First-principles data

Within r2SCAN meta-GGA, an Au_Si center in beta-trisilicon tetranitride is found to have a distance from the Au atom to its nearest neighbour, N (charge -2) of 2.03 Å, a displacement of the Au atom from the lattice site (charge -2) of 0.32 Å, a distance from the Au atom to its nearest neighbour, N (charge -3) of 2.03 Å and a displacement of the Au atom from the lattice site (charge -3) of 0.63 Å.
Within DD-RSH-CAM, an Au_B center in h-boron nitride (P6₃/mmc, hexagonal) is found to have a distance from the Au atom to its nearest neighbour, N (charge +1) of 1.92 Å, a displacement of the Au atom from the lattice site (charge +1) of 1.26 Å, a distance from the Au atom to its nearest neighbour, N (charge 0) of 2.06 Å, a displacement of the Au atom from the lattice site (charge 0) of 1.23 Å, a distance from the Au atom to its nearest neighbour, N (charge -1) of 2.13 Å and a displacement of the Au atom from the lattice site (charge -1) of 1.24 Å.